Computed values

a-GaZnO (Ga:Zn = 1:1), Ga atom (bonded to 4 O; 3.40 Å from the defect) at interstitial H (charge -1; as H on metal; nearest metals Zn at 1.6 Å, Zn at 1.8 Å, Ga at 3.1 Å, Ga at 3.1 Å and Zn at 3.3 Å) by HSE06 on r2SCAN geometries (remark: such values missed their lab check; a learned potential made the glass; usually not the lowest form at this charge) -> quadrupole coupling C_Q of ⁷¹Ga 21.9 MHz
amorphous InGaZnO_x (In/Ga/Zn molar ratio 1/4/1), Ga atom (bonded to 5 O; 3.83 Å from the defect) at an O vacancy (charge +2; the missing O was bonded to 1 In, 2 Ga and 1 Zn; nearest metals Ga at 1.9 Å, Zn at 2.2 Å, In at 2.3 Å, Ga at 2.4 Å and Ga at 3.5 Å) by LAK on r2SCAN geometries (remark: such values missed their lab check; a learned potential made the glass; includes a lasting rearrangement of the glass) -> quadrupole coupling C_Q of ⁷¹Ga 20.2 MHz
amorphous InGaZnO_x (In/Ga/Zn molar ratio 1/3/2), Ga atom (bonded to 4 O at 1.83 to 1.86 Å), defect-free, melt-quenched sample 6 by HSE06 on r2SCAN geometries (remark: such values missed their lab check; a learned potential made the glass) -> quadrupole coupling C_Q of ⁷¹Ga 7.1 MHz
a-InGaO (In:Ga = 1:5), Ga atom (bonded to 4 O; 3.38 Å from the defect) at an O vacancy (charge 0; the missing O was bonded to 1 In and 2 Ga; nearest metals Ga at 1.5 Å, In at 1.8 Å, Ga at 2.3 Å, Ga at 3.2 Å and Ga at 3.4 Å) by HSE06 on r2SCAN geometries (remark: such values missed their lab check; a learned potential made the glass) -> quadrupole coupling C_Q of ⁷¹Ga 12.4 MHz
amorphous InGaZnO_x (In/Ga/Zn molar ratio 4/1/1), Ga atom (bonded to 4 O; 3.45 Å from the defect) at an O vacancy holding one H (charge -1; as H on metal; the missing O was bonded to 2 In, 1 Ga and 1 Zn; nearest metals Zn at 2.0 Å, In at 2.2 Å, In at 2.3 Å, Ga at 2.5 Å and Ga at 3.3 Å) by r²SCAN (remark: such values missed their lab check; a learned potential made the glass; it may ionize in a larger cell; metals trap two of the electrons, and in HSE06 such forms are almost never as stable as charge +1) -> quadrupole coupling C_Q of ⁷¹Ga 13.8 MHz, field-gradient asymmetry η 0.52
a-GaZnO (Ga:Zn = 5:1), Ga atom (bonded to 4 O at 1.81 to 1.87 Å), defect-free, melt-quenched sample 4 by r²SCAN (remark: such values missed their lab check; a learned potential made the glass) -> quadrupole coupling C_Q of ⁷¹Ga 13.1 MHz, field-gradient asymmetry η 0.51
a-GaZnO (Ga:Zn = 1:5), Ga atom (bonded to 4 O at 1.81 to 1.90 Å), defect-free, melt-quenched sample 7 by HSE06 on r2SCAN geometries (remark: such values missed their lab check; a learned potential made the glass) -> quadrupole coupling C_Q of ⁷¹Ga -10.3 MHz
amorphous In-Ga oxide (In:Ga = 1:2), Ga atom (bonded to 4 O at 1.86 to 1.91 Å), defect-free, quenched sample 7 by HSE06 on r2SCAN geometries (remark: such values missed their lab check; a learned potential made the glass; the sign means little, as η is near 1) -> quadrupole coupling C_Q of ⁷¹Ga 16.3 MHz